Simulation summary

Q: What does DFT-r2SCAN give for NbC (space group No. 225) ((110)[1-10] shear loading, all other σ_ij = 0) (remark: past the first instability in r2SCAN)?
A: The length of the most stretched Nb–C bond at 10.5% shear strain is 2.382 Å, the length of the most stretched Nb–C bond at 14% shear strain is 2.438 Å, the length of the most stretched Nb–C bond at 17.5% shear strain is 2.498 Å, the length of the most stretched Nb–C bond at 21% shear strain is 2.562 Å, the length of the most stretched Nb–C bond at 24.5% shear strain is 2.626 Å and the length of the most stretched Nb–C bond at 28% shear strain is 2.691 Å.

Task: estimate the r2SCAN+rVV10 result for a freestanding (011)-oriented monoclinic Hf0.5Zr0.5O2 (P21/c) thin film with a thickness of 8 cation layers (Hf/Zr alternating plane by plane, coverage of 3 added O (as peroxide) per 38 Å² on each face) (remark: the same calculation in HSE06 missed its lab check; the k-mesh can miss a band edge).
Answer: bulk-based ionization potential (IP) of the surface with higher E_vac 8.47 eV and IE from the bulk valence band edge (lower-E_vac face) 7.69 eV

Task: estimate the optB88-vdW//rev-vdW-DF2 result for the reaction Al(CH3CH(CH2)CH3)2(iPr-amd)* → Al(CH3CH(CH2)CH3)(iPr-amd)* + CH3CH(CH2)CH3* on Al/Cu-terminated θ-CuAl2(101) (iPr-amd: N,N'-diisopropylacetamidinate) (remark: the same calculation in rev-vdW-DF2 missed its lab check).
Answer: transition-state energy relative to the adsorbed reactant 0.59 eV and apparent activation energy relative to the gas-phase reactant -0.79 eV

Task: estimate the transition-state theory on RPBE//r2SCAN+rVV10 result for the reaction O-Si(NCO)3* + H2O → O-Si(NCO)2(OH)* + HNCO (co-reactant's ligand exchange; following O-H* + Si(NCO)4 → O-Si(NCO)3* + HNCO; the grafted Si is bonded to one O of the surface) on amorphous SiO2 with 4.1 OH per nm² (1.45 nm² cell) (remark: r2SCAN+rVV10 missed its lab check on barriers; a higher saddle may lie on the way; one patch of a glass that a learned potential made).
Answer: log10 of the reaction rate per free site (s⁻¹) from the gas phase at 1 Torr and 100 °C -9.9, log10 of the reaction rate per free site (s⁻¹) from the gas phase at 1 Torr and 200 °C -7.7, log10 of the reaction rate per free site (s⁻¹) from the gas phase at 1 Torr and 300 °C -6.3 and log10 of the reaction rate per free site (s⁻¹) from the gas phase at 1 Torr and 400 °C -5.2

Task: estimate the PBEsol on HSE06 geometries result for a C–Bi defect pair (C_Si–Bi_Si) in diamond cubic Si (space group No. 227) (charge 0, spin 1/2, about C3v symmetry, nucleus: Si with 4 Si at 2.35 to 2.36 Å, 3.45 Å from the atom with the most spin, mean of 3 alike).
Answer: Voronoi atomic spin population ρ 0.013 electrons

Task: estimate the rev-vdW-DF2//r2SCAN+rVV10 result for the etch step (*Ge)2GeF2 + H2O(g) → (*Ge)GeF2(OH) + *GeH (H2O breaking the Ge-Ge back bond; once the site has reacted with 1 F2) on Ge(100)-2×1 with the dangling bond of every dimer atom saturated by one F (1.28 nm² surface cell) (remark: not checked against measurements).
Answer: ΔE_ads prior to reaction (< 0 when bound) -0.67 eV, reaction energy ΔE_r (product relative to isolated reactants) 0.20 eV and energy of reaction from isolated reactants to product at the most favorable site sampled 0.14 eV

Task: estimate the optB88-vdW//rev-vdW-DF2 result for atomic I on Cl-precovered Ru(0001) (5.9 Cl/nm²) (surface cell area 1.02 nm²) (remark: the same calculation in rev-vdW-DF2 missed its lab check on clean surfaces).
Answer: surface binding energy of the adsorbate, E_b (negative if bound) -3.07 eV and change in E_ads with respect to the pristine surface (positive = less strongly bound) 0.54 eV

Q: What does r2SCAN+rVV10 give for a shorted capacitor of polar (Pca21) Hf0.5Zr0.5O2 (001) between Si-ended CoSi2(001) electrodes (8 cation planes thick, ordered alloy, fluorite-type CoSi2 strained to fit the film, abrupt single-domain model, polarization counted from cubic fluorite, with 1/2 F added for each outermost cation at its top interface, polarized away from the top interface, planes counted from the interface that the polarization points away from) (remark: not checked against measurements; the electrode is strained by up to 5.1%; an electrode reconstructed)?
A: The out-of-plane polar cation–anion displacement in cation layer 2 is 0.28 Å, the out-of-plane polar cation–anion displacement in cation layer 3 is 0.29 Å, the out-of-plane polar cation–anion displacement in cation layer 4 is 0.29 Å, the out-of-plane polar cation–anion displacement in cation layer 5 is 0.29 Å, the out-of-plane polar cation–anion displacement in cation layer 6 is 0.30 Å and the out-of-plane polar cation–anion displacement in cation layer 7 is 0.28 Å.